H-transfer step from adsorbed CHNH2 to the W(110) surface, CHNH2* → CHNH* + H* | harmonic transition-state theory on rev-vdW-DF2 (remark: this method missed its lab check on barriers) | base-10 logarithm of the forward reaction rate constant in s⁻¹ at 200 °C: 6.8 | base-10 logarithm of the forward reaction rate constant in s⁻¹ at 300 °C: 8.0 | base-10 logarithm of the forward reaction rate constant in s⁻¹ at 400 °C: 8.8 | log10 of the reverse reaction rate per site in s⁻¹ at unit coverages and 300 °C: -3.4
Au adsorbed on free-standing monolayer 1T-SnS2 | r2SCAN+rVV10 with spin–orbit coupling (remark: such values missed their lab check) | (+/2+) charge transition level above the VBM: -0.81 eV | (+/2+) charge transition level below the CBM: 2.77 eV | vacuum-referenced (+2/+1) charge transition level: -7.92 eV | (0/+) charge transition level above the VBM: 1.40 eV | donor ionization energy (0/+): 0.55 eV | vacuum-referenced (+1/0) charge transition level: -5.71 eV
amorphous Ga2O3, O atom (bonded to 3 Ga; 3.11 Å from the defect) at an O vacancy holding two H (charge +2; as one H on metal and a hydroxyl; the missing O was bonded to 3 Ga; nearest metals Ga at 1.8 Å, Ga at 1.8 Å, Ga at 2.6 Å, Ga at 3.1 Å and Ga at 3.5 Å) | LAK on r2SCAN geometries (remark: such values missed their lab check; a learned potential made the glass) | ¹⁷O quadrupolar coupling constant C_Q: 4.83 MHz
m-phase HfO2 (P21/c) containing lanthanum at 6.25% and niobium at 6.25% of all cations, film constrained in plane to the (001) net of the polar phase, biaxially strained by +2%, own lowest-energy orientation, alloy modeled by one Hf28La2Nb2O64 SQS | r2SCAN+rVV10 | mean qB(La): 2.14 e | mean qB(Hf): 2.72 e | mean qB(Nb): 2.88 e | mean qB(O): -1.35 e
reaction Ru(Me-amd)(CO)* → Ru(Me-amd)* + CO* on Ru(10-11), Me-amd: N,N'-dimethylacetamidinate | rev-vdW-DF2 (remark: this method missed its lab check; close to its periodic image, so may depend on the cell's size) | Ea from the adsorbed reactant: 0.50 eV
beta-silicon nitride (P63/m, no. 176), C_i, spin magnetic moments of 2 and 1 μB in charge states 0 and -1, respectively | HISS (remark: other motions may carry the capture; such barriers missed their lab check, and real ones can be far lower) | Marcus activation energy for electron capture by the defect in charge state 0: 0.68 eV
trivalent silicon center bonded to two Si and one O near the interface of (001) silicon with a SiO2 interlayer capped by HfO2 (model 2), 0.5 Å into the Si from interface 1, the upper (001) face of Si against SiO2, total charge 0, reaction: Si• + H2 → Si-H + H | LC-ωPBE (remark: one path at one site in one model; the released atom ends up bonded, not free; the same calculation in HSE06 missed its lab check) | relative energy of the initial state (zero: separated neutral dangling bond and H2 gas molecule): 0.00 eV | ETS − E(DB⁰) − E(H2, gas): 1.17 eV | final-state energy relative to the isolated neutral dangling bond and gas-phase H2: -1.09 eV | asymptotic reaction energy (separated reactants to separated products): 0.78 eV
amorphous Ga-Zn oxide (Ga:Zn = 1:5), O atom (bonded to 4 Zn; 3.08 Å from the defect) at an O vacancy holding one H (charge +1; as H on metal; the missing O was bonded to 4 Zn; nearest metals Zn at 1.7 Å, Zn at 2.1 Å, Zn at 2.8 Å, Zn at 3.2 Å and Zn at 3.6 Å) | LAK on r2SCAN geometries (remark: such values missed their lab check; a learned potential made the glass; includes a lasting rearrangement of the glass) | ¹⁷O quadrupolar coupling constant C_Q: -1.44 MHz
amorphous TiO2 with 4.1 OH per nm², reaction C5H13O2Si* + H2 → C5H14O2Si + H* at a full inhibitor layer of trimethoxy(propyl)silane (bound by Si(nPr)(OMe)3 + H* → SiC5H13O2* + CH4O; 2.0 per nm²), 1.46 nm² cell, gas at 10 Pa | transition-state theory on ωB97M-V//r2SCAN+rVV10 (remark: r2SCAN+rVV10 missed its lab check on layers' densities and losses; one patch of a glass that a learned potential made) | decadic logarithm of the rate coefficient in s⁻¹ for reaction out of the adsorbed state at 250 °C: -11.6
4H-silicon carbide (P63mc, no. 186), (Al_Si–C_Si) defect complex, 4H host, C1-symmetric defect of net charge -1 | PBEsol at r2SCAN's lattice | mean C–C distance (defect C to 3 neighbours): 1.645 Å
SiO2 on the polar faces of GaN, N vacancy (charge +3; 5.9 Å into the GaN from the interface at the N face (000-1) of GaN; nearest its centre are Ga at 2.3 Å, Ga at 2.4 Å and Ga at 2.4 Å) in a stack | PBEsol on HSE06 geometries (remark: atoms' shifts narrowly missed their lab check; one small model of the interface) | change in initial-state Ga 2p binding energy caused by the defect at one atom 2.3 Å from its centre: 1.82 eV | mean defect-induced chemical shift of the gallium 2p binding energy (initial state, 2 atoms at 2.4 Å from the defect centre): 1.83 eV | change in initial-state Ga 2p binding energy caused by the defect at one atom 2.6 Å from its centre: 0.96 eV | change in initial-state N 1s binding energy caused by the defect at one atom 3.1 Å from its centre: 0.79 eV | initial-state N 1s core-electron binding energy shift (ΔCEBE) induced by the defect on one atom lying 3.2 Å from its centre, the 3rd of 3 classes at that radius from highest to lowest value: 0.68 eV | initial-state N 1s binding-energy shift caused by the defect (mean over 6 atoms 3.2 Å from the defect's centre, the 2nd highest in value of 3 sorts there): 1.13 eV
reaction CrBr2(g) + e⁻ → CrBr⁺(g) + Br⁻(g) + e⁻ | ωB97M-V//ωB97X-D3(BJ) (remark: not checked against measurements) | thermochemical reaction threshold ΔE(0 K): 8.02 eV
the gas-phase dissociative ionization e⁻ + P(OEt)3 → P(OEt)2 + OEt⁺ (rearranged) + 2 e⁻ | PBE0-D3(BJ)//ωB97X-D3(BJ) (remark: not checked against measurements) | thermochemical reaction threshold ΔE(0 K): 10.10 eV
gas-phase dissociation Hf(NMe2)(OEt) → Hf(OEt) + NMe2 | PBE0-D3(BJ)//ωB97X-D3(BJ) (remark: not checked against measurements) | D_0: 3.77 eV
wz-AlN with a cation-site Sb concentration of 4.17%, 0 GPa, Al46Sb2N48 quasirandom supercell, single configuration, one polar domain | r2SCAN meta-GGA (remark: not checked against measurements) | elastic stiffness C11: 383 GPa | elastic stiffness C12: 134 GPa | elastic stiffness C13: 101 GPa | elastic stiffness C33: 364 GPa | elastic stiffness C44: 105 GPa
an adlayer of atomic Zn on Rh(111), 1.01 nm² cell | rev-vdW-DF2 (remark: lies above a mixture of thinner and denser layers in rev-vdW-DF2) | Φ at 9.9 adsorbates per nm²: 4.54 eV | average Bader charge per adsorbate at a coverage of 9.9 nm⁻²: 0.18 e | Φ at 11.9 adsorbates per nm²: 4.59 eV | average Bader charge per adsorbate at a coverage of 11.9 nm⁻²: 0.17 e | Φ at 13.9 adsorbates per nm²: 4.63 eV | average Bader charge per adsorbate at a coverage of 13.9 nm⁻²: 0.16 e
tantalum disilicide (P6222, no. 180), Co_Si | r2SCAN + defect scattering theory (remark: not checked against measurements; it's magnetic in only some functionals) | orientationally averaged specific residual resistivity (dilute limit): 48.5 μΩ cm per at.% | dilute-limit defect resistivity per at.% for current along a: 52.9 μΩ cm per at.% | c-axis residual resistivity per atomic percent in the dilute limit: 39.8 μΩ cm per at.%
gaseous IrH2⁻, singlet, anion of: iridium dihydride | PBE0-D3(BJ)//ωB97X-D3(BJ) (remark: a ground state's spin is unsure) | S–T gap E_triplet − E_singlet (without ZPVE): 0.16 eV
AsH3 adsorbed on bare monoclinic HfO2(-111), coverage 0.76 per nm², intact | rev-vdW-DF2//r2SCAN+rVV10 (remark: not checked against measurements) | Ead (negative values indicate attraction to the surface): -0.53 eV
the aqueous half-reaction [MoOF(OH)3]⁻ + H2O + e⁻ ⇌ [MoF(OH)5]²⁻ | LC-ωPBE-D3(BJ)/SMD//B3LYP-D4 with no outer waters and a literature proton hydration energy (remark: the same calculation in ωB97M-V/SMD missed its lab check; the method's mean absolute error on like measurements is 0.44 V) | E⁰ vs. standard hydrogen electrode: -1.44 V
two-atom system of uncharged Sb and Xe in free space, head-on approach along the lowest potential curve found, at the stated c.m. energy | scalar-relativistic Hartree-Fock (remark: not checked against measurements) | closest-approach distance at 1 eV: 3.090 Å | closest-approach distance at 3 eV: 2.595 Å | closest-approach distance at 10 eV: 2.041 Å | closest-approach distance at 30 eV: 1.684 Å | closest-approach distance at 100 eV: 1.317 Å | closest-approach distance at 300 eV: 1.026 Å
Cu (Fm-3m), C migration by the interstitial mechanism, path: the lowest for long-range travel | DFT (PBEsol) (remark: this method missed its lab check) | lowest eigenvalue of the saddle-point elastic dipole tensor relative to the orientation-averaged ground state (positive for lattice expansion): -4.3 eV | second-largest eigenvalue of the migration dipole tensor P_sad − ⟨Pgs⟩, ground state averaged over its orientations, positive sign for dilation: -2.6 eV | largest principal value of the saddle-point elastic dipole tensor relative to the orientationally averaged ground-state dipole tensor (positive for lattice expansion): 12.7 eV
gaseous ZrCl3(dmp)⁺, doublet, cation of: trichloro(3-dimethylaminopropyl)zirconium | ωB97X-D3(BJ) | Zr partial atomic charge (Hirshfeld): 0.64 e | lowest Hirshfeld (stockholder) charge at any one chlorine centre: -0.12 e | most positive stockholder (Hirshfeld) charge of any Cl atom: -0.11 e | Hirshfeld charge on the 3-dimethylaminopropyl ligand: 0.69 e | Zr Hirshfeld spin population: 0.11 | lowest Hirshfeld spin population on a single Cl atom: 0.00
otherwise H-covered Si(001)-2×1, reaction SiCl2(g) → SiCl2* (addition to dangling bonds; the Si atom bridges the two sites) at the two atoms of one dimer (bare Si and bare Si), 2.36 nm² cell | transition-state theory on rev-vdW-DF2//r2SCAN+rVV10 (remark: r2SCAN+rVV10 missed its lab check on barriers; a lower path may exist) | log10 of the surface reaction rate constant in s⁻¹, starting from the adsorbed state, at 400 °C: 6.6 | log10 of the surface reaction rate constant in s⁻¹, starting from the adsorbed state, at 600 °C: 7.9 | log10 of the surface reaction rate constant in s⁻¹, starting from the adsorbed state, at 800 °C: 8.7 | log10 of the surface reaction rate constant in s⁻¹, starting from the adsorbed state, at 1000 °C: 9.3